{"compound": "reaction Ru(cymene)* + O* → Ru(cyclo[C(CH(CH2)(CH3))CHCHC(CH3)CHCH])* + OH* on Ru(10-15)", "system": "cymene: p-cymene", "method": "optB88-vdW//rev-vdW-DF2", "remark": "this method puts whole depositions too far uphill", "Δ_rE for separately adsorbed species [eV]": 0.01}
{"compound": "the reaction NiI* → Ni* + I* on Ni(111)", "method": "RPBE//rev-vdW-DF2", "remark": "this method puts whole depositions too far uphill", "Δ_rE for separately adsorbed species [eV]": 0.05}
{"compound": "Si0.5Ge0.5(100) with each Si–Ge dimer capped by OH at Si and H at Ge, alternating sides along the row", "system": "etch step (*Ge)(*GeH)(*Si)Si(OH) + HF(g) + H2O(g) → (*Ge)(*GeH)SiF(OH) + *SiH + H2O(g) (HF breaking the Si-Si back bond, with H2O as the proton's relay), Si site, nearest neighbors before the step: O 1.66 Å, Si 2.36 Å, Ge 2.40 Å, Ge 2.47 Å, bond broken: 2.36 Å, cell area: 1.22 nm²", "method": "r²SCAN+rVV10", "remark": "not checked against measurements; one random arrangement of the alloy; other bonds change too", "E(separated products) − E(separated reactants) [eV]": -1.05, "ΔE_rxn from isolated reactants to adsorbed products (before desorption) [eV]": -1.55, "desorption energy E_des of the volatile product [eV]": 0.50}
{"compound": "the reaction Ti(CH2)(CH3)* → Ti(CH3)* + CH2* on Si-terminated TiSi(210) (axes b < c < a)", "method": "rev-vdW-DF2", "remark": "this method puts whole depositions too far uphill", "Δ_rE for separately adsorbed species [eV]": 0.45}
{"compound": "surface reaction SiF3N(CH3)2_ads → N(CH3)2_ads + SiF3_ads at the Ni/Si-terminated (111) surface of NiSi", "method": "rev-vdW-DF2", "remark": "not checked against measurements", "Δ_rE for separately adsorbed species [eV]": -0.78}
{"compound": "the reaction CH3CH2C(O)CHCHCCHCH* → CH3CH2C(O)CCHCCHCH* + H* on Mo(110)", "method": "optB88-vdW//rev-vdW-DF2", "remark": "not checked against measurements", "Δ_rE for separately adsorbed species [eV]": -0.44}
{"compound": "formation of adsorbed carbon and boron atoms from adsorbed BC on silicon-terminated TaSi2(10-12)", "method": "r²SCAN+rVV10//rev-vdW-DF2", "remark": "not checked against measurements; the surface itself rearranges", "Δ_rE for separately adsorbed species [eV]": 0.54}
{"compound": "amorphous HfO2 surface with an OH density of 6.7 nm⁻²", "system": "reaction O-H* + HfCp(NMe2)3 → O-Hf(C5H5)(NMe2)2* + HNMe2 (HfCp(NMe2)3 = (cyclopentadienyl)tris(dimethylamido)hafnium) at a full inhibitor layer of 3-hexyne (bound by hexyne + H* → C6H11*; 2.5 per nm²), less one molecule per cell,, 1.19 nm² of surface per supercell", "method": "r²SCAN+rVV10", "remark": "not checked against measurements; a spectator ligand has slipped on or left its metal; one patch of a glass that a learned potential made", "final-state energy with products adsorbed, relative to reactants at infinite separation [eV]": -0.98}
{"compound": "H-transfer step from adsorbed CH3CH2CH2CH3 to the Ir(211) surface, CH3CH2CH2CH3* → CH3CH2CH2CH2* + H*", "method": "optB88-vdW//rev-vdW-DF2", "remark": "not checked against measurements", "Δ_rE for separately adsorbed species [eV]": -0.52}
{"compound": "surface reaction CH2CHC(ads) + O(ads) → CHCHC(ads) + OH(ads) on Rh(111)", "method": "RPBE//rev-vdW-DF2", "remark": "not checked against measurements", "Δ_rE for separately adsorbed species [eV]": 0.45}
{"compound": "the reaction CH3CHOH* → CH2CHOH* + H* on Co(0001)", "method": "optB88-vdW//rev-vdW-DF2", "remark": "not checked against measurements", "Δ_rE for separately adsorbed species [eV]": -0.27}
{"compound": "the reaction AlH* → Al* + H* on Al/Rh-terminated RhAl(110)", "method": "optB88-vdW//rev-vdW-DF2", "remark": "this method puts whole depositions too far uphill", "Δ_rE for separately adsorbed species [eV]": 0.04}